Calculated properties

Rb2Zn2OSeS (Cm)
functional: DFT-LDA
remark: doubtful: it includes the strain energy of another functional's geometry
E_form: -1.23 eV/atom